Calculated properties

- rhombohedral strontium calcium nitride (SrCaN) (R3m): r²SCAN density 2.94 g/cm³, energy above competing phases 20 meV/atom, cohesive energy 3.66 eV/atom, states at Fermi level 0.27 per eV per atom
- triclinic IrZn7Ge8As12P4 (P1): HSEsol density 5.47 g/cm³, energy above competing phases 110 meV/atom
- Hf2Pt3Zn (P4mm): r²SCAN formation energy -1.05 eV per atom
- hexagonal Zr-In-Pb compound Zr5InPb3(10-10) surface (P63/mcm): RPBE adsorption energy of CO by RPBE -2.359 eV
- hexagonal zirconium aluminum tin carbide (Zr4AlSnC2) (P-6m2), (0001) face, slab: large: RPBE adsorption energy of H by RPBE -1.30 eV
- orthorhombic Tb3NS3(100) surface (Pnma): band alignment in G0W0 (on r2SCAN's bands) (remark: 4f levels left out) ionisation energy by G0W0 6.03 eV, electron affinity by G0W0 3.45 eV, barrier for holes from silicon by G0W0 at the most stable face 0.09 eV, limiting barrier from silicon by G0W0 0.09 eV, barrier for electrons from silicon by G0W0 at the most stable face 1.17 eV
- tetragonal scandium indium sulfide (ScInS3) (I41/amd), (110) face: r2SCAN+rVV10 surface energy 0.57 J/m²
- Hf2B3 (Cmcm), (010) surface: the study of adsorption in HSE06+D4 (starting from r2SCAN's structures) adsorption energy of H by HSE06+D4 -1.17 eV, adsorption energy of CO by HSE06+D4 -4.29 eV, adsorption energy of H less that of CO by HSE06+D4 3.11 eV
- magnesium scandium selenide spinel: r²SCAN shear modulus 24 GPa, Young's modulus 63 GPa
- NbSe5 (Cmcm): optB86b-vdW formation energy -0.43 eV per atom
- Cd16TcSi15N32 (P1): HSE06 computed band gap 0.97 eV
- orthorhombic tantalum rhenium silicide (TaReSi) (Ima2): r²SCAN formation energy -0.55 eV per atom
- trigonal molybdenum sulfoselenide (P-3m1), substitutional I impurity at the S site (I_S): the study of a defect in HSE06 (with r2SCAN+rVV10's lattice and size correction) defect's donor level by HSE06, below the conduction-band bottom 0.45 eV, defect's deepest level by HSE06, from the nearer band edge 0.45 eV
- orthorhombic Zn2AlO2N (Cmc21): QSGW least direct gap by QSGW 4.98 eV
- Ga7Ti8VF48 (P-1): r2SCAN+U (remark: the magnetic order is undecided) magnetic moment 0.16 μB per atom
- cubic scandium ruthenium antimonide (ScRu2Sb) (Fm-3m): r²SCAN formation energy -0.66 eV per atom